First-principles data

| compound | case | method | remark | energy relative to the polar orthorhombic Pca2_1 phase [meV per formula unit] |
|---|---|---|---|---|
| Ca-substituted m-phase Hf0.75Zr0.25O2 (P21/c) with a Ca cation fraction of 3.12% and a compensating O-vacancy fraction of 1.56% | no applied stress, one SQS realization with cell contents Hf23Zr8CaO63 | LDA | not checked against measurements | -39.8 |
| monoclinic (P21/c) ZrO2 with Y on 6.25% of the cation sites and W on 3.12% of the cation sites | stress-free, one quasi-random Zr29Y2WO64 cell | GGA-PBEsol | not checked against measurements | -45.1 |